Computed values

compound & symmetry & case & experiment & theory & CBM effective mass [m0] \\
\hline
B3 zinc oxide & - & (111) plane strained biaxially by +3% & unstrained ZnO (wurtzite, P63mc): electron mass 0.27 m_e & LDA (VWN) & 0.11 \\
cubic Li3Bi & Fm-3m & - & - & r2SCAN & 0.33 \\
SiGe3O8 & Immm & - & - & PBEsol+D3 & 0.27 \\
Ga$_{2}$SeS & No. 186 & (0001) plane strained biaxially by -1% & - & PBE+D3(BJ) & 0.45 \\
Mg$_{4}$Sn$_{2}$SiGeN$_{8}$ & No. 1 & - & - & PBEsol & 0.21 \\
SnSi$_{4}$C$_{5}$ & No. 160 & - & - & LDA & 0.31 \\
AlGa3SbP3 & R3m & - & - & PBE & 0.10 \\
ScCu$_{2}$GaO$_{4}$ & No. 164 & - & - & mBJ & 0.58 \\